Within GGA-PBEsol, NiCuRu2 (space group P4mm) is found to have an elastic Debye temperature of 492.1 K. InScS2 (space group P6_3/mmc) was studied in PET-OMAD-S (machine-learned potential), where its elastic Debye temperature equals 316.5 K. Within GGA-PBEsol, AgCoTe4 (space group P2/m) is found to have an elastic Debye temperature of 203.5 K. Within GGA-PBEsol, Ca2BaSb2 (space group P-3m1) is found to have an elastic Debye temperature of 204.7 K. Al4CuPtIr2 (space group C222) was studied in GGA-PBEsol, where its elastic Debye temperature equals 398.5 K. Within GGA-PBEsol, Nb5Ti (space group C2/m) is found to have an elastic Debye temperature of 251.4 K. Lu4SiGe3O14 (space group R-3m) was studied in GGA-PBEsol, where its elastic Debye temperature equals 590.1 K. Ag2SbS3 (space group Imm2) was studied in LDA, where its elastic Debye temperature equals 173.5 K. Within GGA-PBEsol, Sr2CuPbTe4 (space group P2/m) is found to have an elastic Debye temperature of 174.7 K. Within N12, RhAuO2 (space group P6_3/mmc) is found to have an elastic Debye temperature of 320.4 K. GaPt2Zr2As (space group I-42d) was studied in GGA-PBEsol, where its elastic Debye temperature equals 293.6 K. Within GGA-PBEsol, TiSi3C4 (space group P-4m2) is found to have an elastic Debye temperature of 788.7 K. Within GGA-PBEsol, Cs4SiCN4 (space group C2/m) is found to have an elastic Debye temperature of 152.3 K. Within r²SCAN, Cd4SnS3Se2 (space group Imm2) is found to have an elastic Debye temperature of 271.0 K. TaIr (space group P4/mmm) was studied in HSE12s, where its elastic Debye temperature equals 330.5 K. Within GGA-PBEsol, IrPbRbH6 (space group P3m1) is found to have an elastic Debye temperature of 170.4 K.